First-principles data

According to r2SCAN on HSE06 geometries, the (Al_{Zr} + Hᵢ) complex in monoclinic zirconia (charge -1, spin 1/2, about C1 symmetry, nucleus: Zr with 7 O at 2.08 to 2.25 Å, 3.31 Å from the atom with the most spin) (remark: hardly checked against measurements for such a metal; this charge is never the stable one; the orbital term is left out, and may be large; the isotropic part lacks core polarization; in a test radical the isotropic part was over 25% off the all-electron value) has a ⁹¹Zr anisotropic hyperfine coupling constant b (A∥ = a + 2b) of -4.52 MHz.